Si(OH)3–OSiH3 + H2O (aqueous Si–O cleavage, SiO2 cluster model), extra explicit H2O: 6, medium: pure water, mechanism: associative
functional: PBE0-D3(BJ)/SMD//B3LYP-D4
remark: this method missed its lab check; in ωB97M-V/SMD it lies below a neighboring minimum, so is no barrier from that side
Gibbs energy of the first transition state relative to the separated reactants (Si-O forms and H transfer, 25 °C): 59.2 kJ/mol
Gibbs energy of the second transition state relative to the separated reactants (H transfer, 25 °C): 69.9 kJ/mol
Gibbs energy of the third transition state relative to the separated reactants (Si-O breaks, 25 °C): 72.0 kJ/mol

aqueous Ge-Sn scission with F⁻ as the etching species (GeF3-SnH3 cluster for GeSn), 3 added explicit waters, c(etchant) = 1 mol/L, along the associative path
functional: LC-ωPBE-D3(BJ)/SMD//B3LYP-D4
remark: this method missed its lab check; no saddle was found, so a constrained structure stands in for it; in ωB97M-V/SMD it lies below a neighboring minimum, so is no barrier from that side
Gibbs energy of the first transition state relative to the separated reactants (Ge-F forms, 25 °C): 36.8 kJ/mol

aqueous-phase Si–H hydrolysis by H2O in the Si(SiH3)(OH)2-H cluster model of Si, extra explicit H2O: 3, medium: pure water, mechanism: associative
functional: r2SCAN-D4/SMD//B3LYP-D4
remark: this method missed its lab check; in ωB97M-V/SMD it lies below a neighboring minimum, so is no barrier from that side
Gibbs energy of the first transition state relative to the separated reactants (Si-O forms and 2 H transfers, 25 °C): 68.6 kJ/mol

Si–C cleavage reaction of Si(OH)3-CH2SiH3 (a cluster modeling SiC or SiCO) with H3PO4 in water, 3 additional explicit water molecules, 1 M etchant, dissociative pathway
functional: ωB97M-V/C-PCM//B3LYP-D4
remark: this method missed its lab check; in ωB97M-V/SMD it lies below a neighboring minimum, so is no barrier from that side
Gibbs energy of the first transition state relative to the separated reactants (H transfer, 25 °C): 147.7 kJ/mol
Gibbs energy of the second transition state relative to the separated reactants (Si-C breaks and H transfer, 25 °C): 128.3 kJ/mol
Gibbs energy of the third transition state relative to the separated reactants (H transfer, 25 °C): 122.3 kJ/mol

aqueous cleavage of the Sn-O bond of Sn(OH)3-OZn(OH)(H2O)2 (a cluster model of an oxide of In, Ga, Zn or Sn, such as IGZO or ITO) by H3PO4, 3 additional explicit water molecules, 1 M etchant, pathway in which the metal first binds the incoming group
functional: LC-ωPBE-D3(BJ)/SMD//B3LYP-D4
remark: this method missed its lab check; no saddle was found, so a constrained structure stands in for it; includes the metal's uptake of water; the metal may hold too few waters; forms with a further bridge, which can be much lower, were left out
Gibbs energy of the first transition state relative to the separated reactants (Sn-O forms, 25 °C): -96.0 kJ/mol

hydrolytic cleavage of the Si–N bond in water, aided by H3PO4, at a SiH-NH vertex of the otherwise H-capped Si4(NH)6 cage used to model silicon nitride, 3 added explicit waters, c(etchant) = 1 mol/L, along the associative path
functional: r2SCAN-D4/SMD//B3LYP-D4
remark: this method missed its lab check; no saddle was found, so a constrained structure stands in for it
Gibbs energy of the first transition state relative to the separated reactants (Si-O forms, 25 °C): 10.7 kJ/mol

aqueous cleavage of the Si-Cl bond of Si(OSiH3)3-Cl (a cluster model of SiO2 with leftover Cl) by F⁻, 3 added explicit waters, c(etchant) = 1 mol/L, along the associative path
functional: PBE0-D3(BJ)/SMD//B3LYP-D4
remark: this method missed its lab check; in ωB97M-V/SMD it lies below a neighboring minimum, so is no barrier from that side
Gibbs energy of the first transition state relative to the separated reactants (Si-F forms, 25 °C): 47.8 kJ/mol

the aqueous oxidation of the Ge-H bond of Ge(GeH3)2F-H (a cluster model of germanium) by H2O2, 3 further explicit waters, etchant at 1 mol/L, multistep oxidation
functional: ωB97M-V/C-PCM//B3LYP-D4
remark: this method missed its lab check; in ωB97M-V/SMD it lies below a neighboring minimum, so is no barrier from that side
Gibbs energy of the first transition state relative to the separated reactants (Ge-O forms and 2 H transfers, 25 °C): 72.0 kJ/mol

aqueous cleavage of the Ga-N bond of Ga(OH)2(H2O)-NHGa(OH)2(H2O) (a cluster model of GaN) by oxalic acid, 3 additional explicit water molecules, 1 M etchant, pathway in which the metal first binds the incoming group
functional: ωB97M-V/SMD//B3LYP-D4
remark: this method missed its lab check; in ωB97M-V/SMD it lies below a neighboring minimum, so is no barrier from that side; the vibrations don't confirm a saddle; includes the metal's uptake of water; the metal may hold too few waters; forms with a further bridge, which can be much lower, were left out
Gibbs energy of the first transition state relative to the separated reactants (Ga-O forms, 25 °C): -6.2 kJ/mol

aqueous cleavage of the Si-O bond of Si(OSi(OH)3)2(OH)-OSi(OH)3 (a cluster model of SiO2) by water, extra explicit H2O: 3, medium: pure water, mechanism: associative
functional: PBE0-D3(BJ)/SMD//B3LYP-D4
remark: this method missed its lab check; in ωB97M-V/SMD it lies below a neighboring minimum, so is no barrier from that side
Gibbs energy of the first transition state relative to the separated reactants (Si-O forms and H transfer, 25 °C): 67.2 kJ/mol

wet-chemical oxidation of SiGe by aqueous peracetic acid as modeled at the Si-H bond of the SiH2(GeH3)-H cluster, 3 extra explicit H2O, [etchant] = 1 M, multistep oxidation pathway
functional: LC-ωPBE-D3(BJ)/SMD//B3LYP-D4
remark: this method missed its lab check; in ωB97M-V/SMD it lies below a neighboring minimum, so is no barrier from that side
Gibbs energy of the first transition state relative to the separated reactants (Si-O forms and 2 H transfers, 25 °C): 88.8 kJ/mol

the aqueous cleavage of the Ge-Sn bond of GeF3-SnH3 (a cluster model of GeSn) by water, 3 further explicit waters, in pure water, associative path
functional: r2SCAN-D4/SMD//B3LYP-D4
remark: this method missed its lab check; in ωB97M-V/SMD it lies below a neighboring minimum, so is no barrier from that side
Gibbs energy of the first transition state relative to the separated reactants (2 Ge-O bonds form, 25 °C): 32.9 kJ/mol

aqueous-phase Si–H scission of SiH3-H by HF, 3 added explicit waters, c(etchant) = 1 mol/L, along the associative path
functional: DLPNO-CCSD(T)/CBS//B3LYP-D4 plus ωB97M-V/SMD solvation
remark: this method missed its lab check; in ωB97M-V/SMD it lies below a neighboring minimum, so is no barrier from that side
Gibbs energy of the first transition state relative to the separated reactants (Si-F forms and 2 H transfers, 25 °C): 96.4 kJ/mol
Gibbs energy of the second transition state relative to the separated reactants (Si-H breaks and H transfer, 25 °C): 84.4 kJ/mol

F⁻-induced Si–C bond scission in SiF3–CH3 (low-k SiCOH cluster model) in aqueous solution, 1 further explicit water, etchant at 1 mol/L, associative path
functional: r2SCAN-D4/SMD//B3LYP-D4
remark: this method missed its lab check; no saddle was found, so a constrained structure stands in for it; in ωB97M-V/SMD it lies below a neighboring minimum, so is no barrier from that side; with so few waters the separated reactants lie too high, so the etchant seems too reactive
Gibbs energy of the first transition state relative to the separated reactants (Si-F forms, 25 °C): 24.0 kJ/mol

aqueous Si-Ge scission with F⁻ as the etching species (SiHF2-GeH3 cluster for SiGe), 3 added explicit waters, c(etchant) = 1 mol/L, along the associative path
functional: PBE0-D3(BJ)/SMD//B3LYP-D4
remark: this method missed its lab check; no saddle was found, so a constrained structure stands in for it; in ωB97M-V/SMD it lies below a neighboring minimum, so is no barrier from that side
Gibbs energy of the first transition state relative to the separated reactants (Si-F forms, 25 °C): 28.9 kJ/mol

the aqueous cleavage of the Si-Br bond of SiH3-Br by F⁻, 3 further explicit waters, etchant at 1 mol/L, associative path
functional: PBE0-D3(BJ)/SMD//B3LYP-D4
remark: this method missed its lab check; no saddle was found, so a constrained structure stands in for it; in ωB97M-V/SMD it lies below a neighboring minimum, so is no barrier from that side
Gibbs energy of the first transition state relative to the separated reactants (Si-F forms, 25 °C): 29.0 kJ/mol

neutral Si–N hydrolysis of Si(NH2)F2-NH2 (Si3N4 cluster model) in water, extra explicit H2O: 3, medium: pure water, mechanism: associative
functional: PBE0-D3(BJ)/SMD//B3LYP-D4
remark: this method missed its lab check; in ωB97M-V/SMD it lies below a neighboring minimum, so is no barrier from that side
Gibbs energy of the first transition state relative to the separated reactants (Si-O forms, 25 °C): 29.3 kJ/mol
Gibbs energy of the second transition state relative to the separated reactants (H transfer, 25 °C): 30.0 kJ/mol
Gibbs energy of the third transition state relative to the separated reactants (2 H transfers, 25 °C): 25.9 kJ/mol

aqueous cleavage of the Ge-O bond of GeH(GeH3)2-OH (a cluster model of germanium) by HF with H3O⁺, 3 extra explicit H2O, [preassociated etchant] = 1 M, associative mechanism
functional: LC-ωPBE-D3(BJ)/SMD//B3LYP-D4
remark: this method missed its lab check; a structure keeps a stray imaginary mode
Gibbs energy of the first transition state relative to the separated reactants (Ge-F forms and H transfer, 25 °C): 12.2 kJ/mol

aqueous Ge-Si scission with F⁻ as the etching species (GeHF2-SiH3 cluster for SiGe), 3 added explicit waters, c(etchant) = 1 mol/L, along the associative path
functional: LC-ωPBE-D3(BJ)/SMD//B3LYP-D4
remark: this method missed its lab check; no saddle was found, so a constrained structure stands in for it; in ωB97M-V/SMD it lies below a neighboring minimum, so is no barrier from that side
Gibbs energy of the first transition state relative to the separated reactants (Ge-F forms, 25 °C): 36.9 kJ/mol

OH⁻-mediated Si–Ge bond scission in the SiGe model cluster SiHF2-GeH3 in water, 3 added explicit waters, c(etchant) = 1 mol/L, along the associative path
functional: ωB97M-V/SMD//B3LYP-D4
remark: this method missed its lab check; no saddle was found, so a constrained structure stands in for it
Gibbs energy of the first transition state relative to the separated reactants (Si-O forms and H transfer, 25 °C): 37.4 kJ/mol

acidic hydrolysis of [GeF4-F]⁻ at the Ge-F bond by H3O⁺(aq), 3 added explicit waters, c(etchant) = 1 mol/L, along the associative path
functional: LC-ωPBE-D3(BJ)/SMD//B3LYP-D4
remark: this method missed its lab check; a structure keeps a stray imaginary mode
Gibbs energy of the first transition state relative to the separated reactants (Ge-O forms, 25 °C): 39.0 kJ/mol

the aqueous oxidation of the Si-Ge bond of Si(OSiH3)3-GeH3 (a cluster model of SiGe under its native oxide) by H2O2, 3 further explicit waters, etchant at 1 mol/L, multistep oxidation
functional: r2SCAN-D4/SMD//B3LYP-D4
remark: this method missed its lab check; in ωB97M-V/SMD it lies below a neighboring minimum, so is no barrier from that side
Gibbs energy of the first transition state relative to the separated reactants (Si-O forms and 4 H transfers, 25 °C): 83.4 kJ/mol

wet-chemical Ge-Si bond oxidation in native-oxide-capped SiGe (cluster model Ge(OSiH3)(SiH3)2-SiH3) by aqueous HO2⁻, 3 extra explicit H2O, [etchant] = 1 M, multistep oxidation pathway
functional: ωB97M-V/C-PCM//B3LYP-D4
remark: this method missed its lab check; no saddle was found, so a constrained structure stands in for it
Gibbs energy of the first transition state relative to the separated reactants (Ge-O forms, 25 °C): 22.7 kJ/mol

the aqueous cleavage of the Si-Cl bond of SiH3-Cl by HF2⁻, 3 further explicit waters, etchant at 1 mol/L, associative path
functional: PBE0-D3(BJ)/SMD//B3LYP-D4
remark: this method missed its lab check; no saddle was found, so a constrained structure stands in for it
Gibbs energy of the first transition state relative to the separated reactants (Si-F forms, 25 °C): 25.4 kJ/mol
Gibbs energy of the second transition state relative to the separated reactants (Si-Cl breaks, 25 °C): -0.3 kJ/mol